compound, space group, method, average interband dielectric loss factor ε″ over the 800–2500 nm band
Ca3Pt7Si2, R-3m, r2SCAN, 41
TaFeRuPt, Pmmm, r2SCAN, 26
Zr4SnC2Te, P-6m2, r2SCAN, 30
MgCu2Au, Pmmn, r2SCAN, 32
Co2Pd, P-3m1, r2SCAN, 55
Hf4AuAlC2, P-6m2, r2SCAN, 26
HfNb3Ga2C2, P3m1, r2SCAN, 30
La2Cu4ZnSi3, P-4m2, r2SCAN, 29
WAlGe, P3_212, r2SCAN, 13
Cr3Fe, Cmmm, r2SCAN, 33
MnSe2, Cmce, r2SCAN+rVV10, 16
Ba2Au7Ge, P-4m2, r2SCAN, 30
IrCuSn4, I4_1/amd, r2SCAN, 42
Zr2SnSb3, P-4m2, r2SCAN, 20
ordered BaMg2Ga1.5Al0.5, P-4m2, r2SCAN, 26
Ta4Rh5In, P4/mmm, r2SCAN, 26